Crystal & Symmetry & Case & Theory & Remark & Result & experiment \\
\hline
TaCo$_{2}$Cu & Immm & - & PET-OMat-S (machine-learned potential) & - & cell volume per atom 12.5 Å³/atom & - \\
CoAl2 & I4/mmm & - & DFT (r2SCAN) & - & bulk modulus B 159 GPa & - \\
Ba$_{2}$SeH$_{2}$ & I4/mmm & - & AM05 & - & harmonic mean of the directional hole effective masses 1.634 mₑ; VRH shear modulus G 16.72 GPa; E$_{Hill}$ 43.29 GPa; single-crystal elastic constant C11 76.80 GPa; single-crystal elastic constant C12 12.05 GPa & - \\
1T-PtSe2 & P-3m1 & - & r2SCAN+rVV10 & without LO-TO splitting & top zone-centre optical mode 228 cm⁻¹ & - \\
tetragonal SRO & I4/mcm & (110)-plane biaxial strain: +1% & PET-OMat-S (machine-learned potential) & - & ΔE vs. the undeformed cell 2.470 meV per atom; average in-plane stress (σ$_{xx}$ + σ$_{yy}$)/2 (tensile > 0) 3.093 GPa & - \\
magnesium metastannate & C2/m & - & DFT (PBEsol) & - & ΔH$_{f}$ -2.14 eV per atom & - \\
Al$_{4}$BP$_{5}$ & R3m & - & SevenNet-0 (machine-learned potential) & - & bulk modulus B 89 GPa & - \\
PtSSe & P3m1 & at a pressure of 6 GPa & rVV10 & without LO-TO splitting & top zone-centre optical mode 318 cm⁻¹ & - \\
PdAuSn & F-43m & - & DFT (PBEsol) & - & DOS near E$_{F}$ (about ±0.2 eV) 0.470 states/eV per atom; mean carrier speed at the Fermi energy 9.371 10⁵ m/s; orientationally averaged unscreened plasma frequency 7.370 eV; ρ$_{0λ}$ averaged over transport directions 8.603 10⁻¹⁶ Ω m² & - \\
ordered Ba$_{0.5}$Ca$_{0.5}$AuP & P-3m1 & - & PET-MAD-S 1.6 (machine-learned potential) & - & bulk modulus B 66 GPa & - \\
magnesium cyanamide & P6$_{3}$/mmc & - & PET-OMat-S (machine-learned potential) & - & lattice thermal conductivity at 300 K, averaged over x, y and z 16.55 W/(m K); lattice thermal conductivity perpendicular to the c axis at 300 K 15.60 W/(m K); κ$_{L}$,c(300 K) 18.45 W/(m K); average lattice thermal conductivity of the isotopically pure crystal at 300 K 16.98 W/(m K) & - \\
Cs2Pd2PtSe4 & Fmmm & +0.75% biaxial strain in the (010) plane & PBE0 & - & calculated direct gap E$_{g}$,dir 2.816 eV & - \\
ThCr2Si2-type GdIr$_{2}$Si$_{2}$ & - & (001)-plane biaxial strain: -2% & HSEsol & - & magnetization M 0.00 μB per atom & - \\
LaPd$_{2}$Au & R-3m & - & WC & - & DOS near E$_{F}$ (about ±0.2 eV) 0.415 states/eV per atom; mean carrier speed at the Fermi energy 6.330 10⁵ m/s & - \\
α-rhombohedral boron & - & under uniaxial strain of +0.75% in the [11-20] direction & DFT (r2SCAN) & without LO-TO splitting & top zone-centre optical mode 1187 cm⁻¹ & - \\
ordered Cd$_{0.8}$Zn$_{0.2}$Se & I-4m2 & - & Stillinger-Weber (force field) & - & VRH shear modulus G 30.35 GPa; E$_{Hill}$ 77.08 GPa; single-crystal elastic constant C11 102.8 GPa; single-crystal elastic constant C12 28.25 GPa; single-crystal elastic constant C13 38.24 GPa; single-crystal elastic constant C33 87.35 GPa & - \\
ordered In$_{0.5}$Al$_{0.25}$Ga$_{0.25}$As$_{0.5}$Sb$_{0.5}$ & Pm & - & AM05 & - & cell volume per atom 28.6 Å³/atom & - \\
MgZnHg$_{4}$Se$_{4}$Te$_{2}$ & Cm & - & DFT (r2SCAN) & - & theoretical density 6.830 g/cm3; mean nearest-neighbor separation 2.595 angstrom; a-axis lattice constant 7.563 angstrom; b lattice parameter 13.15 angstrom; lattice constant c 7.156 angstrom; angle β between the conventional lattice vectors a and c 90.19 deg & - \\
rhombohedral aluminum carbide & - & - & RPA@r2SCAN & - & ΔH$_{f}$ -0.30 eV per atom & formation enthalpy = -209 kJ/mol (298 K) \\
Cd$_{4}$Hg$_{2}$Se$_{2}$TeS$_{3}$ & C2 & - & SevenNet-0+D3(BJ) (machine-learned potential) & - & polycrystalline shear wave velocity 1.282 km/s; Debye temperature Θ$_{D}$ from the average sound velocity 142.3 K & - \\
ZrWCoSi2 & I-4m2 & - & DFT (PBEsol) & - & single-crystal elastic constant C13 155.7 GPa; single-crystal elastic constant C33 300.6 GPa; single-crystal elastic constant C44 48.25 GPa; largest local spin magnetic moment μ$_{spin}$ 0.875 μ_B; ν$_{VRH}$ 0.374; longitudinal acoustic velocity (polycrystalline average) 5.500 km/s & - \\
HgSnAsSb & R3m & - & hybrid DFT (HSE06) & - & DOS near E$_{F}$ (about ±0.2 eV) 0.037 states/eV per atom & - \\
ZrTiRh & P4/nmm & - & BLYP & - & DOS near E$_{F}$ (about ±0.2 eV) 0.795 states/eV per atom & - \\
SiSbSe$_{3}$ & R-3 & - & r2SCAN+D3(BJ) & doubtful & ε$_{∞}$ (isotropic average) 11.08; n$_{∞}$ (orientational average) 3.329 & - \\